DFT results

| crystal | system | method | remark | result |
|---|---|---|---|---|
| amorphous Si3N4 with 4.3×10¹⁴ cm⁻² NH2 and 4.3×10¹⁴ cm⁻² NH | RuO4 adsorbed on a full inhibitor layer of 2,2,6,6-tetramethyl-3,5-heptanedione (enol) (bound by Hthd + NH2* → C11H19O2* + NH3; 1.7 per nm²), less one molecule per cell,, 1.16 nm² cell | r2SCAN+rVV10 | one patch of a glass that a learned potential made; the reference layer relaxed to a lower form; the slab has a lower form | shortest distance from the molecule's O to the surface's Si 3.13 Å; z(Ru, precursor) − z(top heavy atom, undisturbed layer) -2.9 Å; Bader charge of the adsorbate -0.28 e |
| methylated amorphous SiO2 as a model for SiOCH, with 2.8 Si–CH3 nm⁻² and 1.4 OH nm⁻² | (cyclopentadienyl)trimethoxohafnium adsorbed, 1.45 nm² cell | r2SCAN+rVV10 | one patch of a glass that a learned potential made; the slab may have a lower form | shortest distance from the molecule's O to the surface's Si 1.73 Å; shortest distance from the molecule's Hf to the surface's O 2.16 Å; maximum Hf-O bond strain in the molecule on adsorption 16 %; Bader charge of the adsorbate -0.05 e |